Calculated properties

Crystal & Symmetry & System & experiment & Method & Remark & Result \\
\hline
Ga$_2$AlAsP$_4$ & Amm2 & - & - & DFT-PBEsol & - & atomic volume 21 Å³ per atom \\
Ir2Cu2Ni & C2/m & - & - & PET-OMat-S (machine-learned potential) & without LO-TO splitting & maximum zone-center phonon frequency (no LO-TO splitting) 267 1/cm \\
L10 VIr & P4/mmm & +1% biaxial strain parallel to (100), zero out-of-plane strain & - & DFT-r2SCAN & - & lowest Γ-point phonon frequency excluding acoustic modes (imaginary reported as negative) 164.6 1/cm \\
ScCo2In & Cmmm & - & - & rev-vdW-DF2 & - & D(E) averaged from about 0.4 eV below to about 0.4 eV above E$_F$ 0.521 states/eV per atom \\
AcScTeO$_6$ & P312 & uniaxially strained by -1% along [0001] & - & MACE-MPA-0+D3(BJ) (machine-learned potential) & - & lowest Γ-point phonon frequency excluding acoustic modes (imaginary reported as negative) 89.09 1/cm \\
ZrNi2P2 & I4/mmm & +0.5% biaxial strain in the (100) plane & - & DFT-r2SCAN & - & D(E) averaged from about 0.2 eV below to about 0.2 eV above E$_F$ 0.354 states/eV per atom; E$_{strain}$ 0.755 meV per atom; half-trace of the in-plane stress tensor (compression negative) 1.690 GPa \\
Li2H4O2BrI & Pmm2 & +1% uniaxial strain along [001] & - & DFT-HSE06 & - & computed lowest direct bandgap 4.875 eV \\
ordered Ba$_{0.5}$Sr$_{0.5}$Mg$_2$Ag$_3$ & P6/mmm & - & - & HISS & - & computed energy gap 0.0 eV \\
ZnBiAsSe & R3m & using the ZnInAsSe cell parameters & - & DFT-HSE06 & - & lowest Γ-point phonon frequency excluding acoustic modes (imaginary reported as negative) 30.20 1/cm \\
SrSbBiO$_6$ & P312 & - & - & AM05 & - & atomic volume 15 Å³ per atom \\
SrMg2Sn2 & I4/mmm & +2.4% uniaxial strain along [110] & - & MACE-MPA-0 (machine-learned potential) & without LO-TO splitting & maximum zone-center phonon frequency (no LO-TO splitting) 224 1/cm \\
HfSiGe$_2$O$_8$ & Cmmm & - & - & DFT-PBEsol & - & atomic volume 10 Å³ per atom \\
Ca$_2$SbH & P4/nmm & - & - & DFT-PBEsol & - & bulk modulus B 45 GPa \\
Hf2CrN3 & Immm & - & - & DFT-PBEsol & without LO-TO splitting & maximum zone-center phonon frequency (no LO-TO splitting) 637 1/cm \\
Cs$_2$CaCd$_2$Se$_4$ & C2/m & (010) in-plane biaxial strain of -3% & - & DFT-HSE06 & - & computed lowest direct bandgap 2.381 eV \\
ZrIrGa5 & P4/mmm & - & - & DFT (LDA) & - & D(E) averaged from about 0.2 eV below to about 0.2 eV above E$_F$ 0.368 states/eV per atom \\
CuSnBi & F$\bar{4}$3m & P = 3 GPa & - & PBEsol+D3(BJ) & without LO-TO splitting & maximum zone-center phonon frequency (no LO-TO splitting) 137 1/cm \\
alpha-V2O5 & Pmmn & - & band gap 2.2 eV (indirect) & HSE06+D3(BJ) & - & computed energy gap 3.5 eV \\
TaMnCoAl & F-43m & at 1.5 GPa & - & PET-OMat-S+D3(BJ) (machine-learned potential) & - & average lattice thermal conductivity at 300 K 30.72 W m⁻¹ K⁻¹; lattice thermal conductivity (κ$_{xx}$ + κ$_{yy}$ + κ$_{zz}$)/3 at 300 K with one isotope per element 30.72 W m⁻¹ K⁻¹ \\
CuAgCl$_2$ & P$\bar{4}$m2 & - & - & DFT-r2SCAN & - & directionally averaged hole effective mass (harmonic mean) 1.015 m₀ \\
Hf$_3$S$_4$Se$_2$ & Cm & - & - & HSE06+D3(BJ) & - & ΔH$_f$ -1.8 eV atom⁻¹ \\
MgCdSn2O6 & Pm & - & - & QSGW & - & computed energy gap 4.3 eV \\
CoAlGe & P4/nmm & (110) in-plane biaxial strain of +2% & - & DFT-r2SCAN & - & atomic volume 14 Å³ per atom \\
BaMg$_4$La & F$\bar{4}$3m & - & - & AM05 & - & ΔH$_f$ -0.1 eV atom⁻¹ \\